First-principles data

formula & space group & system & method & result \\
\hline
Bi3Ir8Sb5Se6S2 & P1, No. 1 & - & r²SCAN & magnetic moment per atom 0.00 μB per atom \\
lanthanum manganese copper phosphide La2Mn3Cu9P7 & P-6, No. 174 & (21-31) surface plane & r²SCAN & surface energy σ 0.97 J/m² \\